Calculated properties

buckled-dimer Si0.5Ge0.5(100)p(2×2) surface without adsorbates, P atom (bonded to 3 H, and to Si of the surface) of intact adsorbed PH3, coverage = 0.82/nm2 / PBEsol ΔSCF on r2SCAN+rVV10 geometries (remark: not checked against measurements; one random arrangement of the alloy) / P 2p3/2 XPS peak shift in binding energy, referenced to P with 3 bonded H neighbours in PH3 vapour -0.47 eV